First-principles data

palladium monosilicide [Pm-3m]; PBE; near-Fermi-level density of states (DOS, window half-width ≈ 0.2 eV) 0.378 states/eV per atom; average vF 8.578 10⁵ m/s; G_Hill 24.52 GPa; Hill-averaged Young's modulus 69.78 GPa; relative energy vs. the P213 polymorph 104.7 meV/atom; Poisson's ratio (Voigt–Reuss–Hill average) 0.423
NiAs-type PtSn [P63/mmc], -1.5% uniaxial strain along [0001], other dimensions held; LAK; near-Fermi-level density of states (DOS, window half-width ≈ 0.2 eV) 0.329 states/eV per atom; average vF 11.05 10⁵ m/s
Re1 S1 Te1 [P6_3mc], using the WSTe cell parameters; PBEsol; near-Fermi-level density of states (DOS, window half-width ≈ 0.2 eV) 0.794 states/eV per atom
Cu3 In1 O2 [R-3m], pressure: 7.5 GPa; LDA; near-Fermi-level density of states (DOS, window half-width ≈ 0.2 eV) 0.121 states/eV per atom
Co3 Mo3 Ta2 [Amm2]; PBE; near-Fermi-level density of states (DOS, window half-width ≈ 0.2 eV) 1.271 states/eV per atom
Cl1 Li1 N1 Nb1 [P-6m2], (0001) plane strained biaxially by +0.8%; optB86b-vdW; near-Fermi-level density of states (DOS, window half-width ≈ 0.2 eV) 0.553 states/eV per atom
HfZrMo4 [F-43m], at 10 GPa; PBE; near-Fermi-level density of states (DOS, window half-width ≈ 0.2 eV) 0.529 states/eV per atom
La1 Nd1 Se6, atomically thin sheet; PBEsol (remark: doubtful); near-Fermi-level density of states (DOS, window half-width ≈ 0.2 eV) 0.571 states/eV per atom; DOS spin polarization near EF 68.63 %
Ge1 Ni2 Si1 [Pmn2_1], (001) plane strained biaxially by +1%; PBEsol; near-Fermi-level density of states (DOS, window half-width ≈ 0.2 eV) 0.260 states/eV per atom; avg. in-plane stress (+ = tension) 2.735 GPa
MoVSSe3 [P3m1], -1% biaxial strain in the (0001) plane; r2SCAN+rVV10; near-Fermi-level density of states (DOS, window half-width ≈ 0.2 eV) 0.150 states/eV per atom; DOS spin polarization near EF -47.35 %; largest single-site spin moment (m_max) 0.984 μ_B
CuPt-type PtAg; TPSS; near-Fermi-level density of states (DOS, window half-width ≈ 0.2 eV) 0.405 states/eV per atom; average vF 8.372 10⁵ m/s; relative energy vs. the P63/mmc polymorph -9.68 meV/atom
SnCuO2 [P4/nmm]; rev-vdW-DF2; near-Fermi-level density of states (DOS, window half-width ≈ 0.2 eV) 0.376 states/eV per atom